First-principles data

orthorhombic Mo2WTaSe8 [Pmm2], (010)-plane biaxial strain: +1.5%
functional: GFN1-xTB (tight binding)
density of electronic states g(E) within roughly 0.4 eV on either side of the Fermi level: 0.299 states/eV per atom
strain-induced change in total energy: 4.610 meV per atom
average in-plane normal stress (+ tensile, − compressive): 2.481 GPa

tetragonal Ba2SbTaO6 [P4/mmm]
functional: PBE
ρ: 7.190 g cm⁻³
average nearest-neighbour interatomic distance: 2.247 Å
length of lattice vector a: 4.236 Å
c: 8.666 Å
mean Sb-site bond distance (CN = 6): 2.204 Å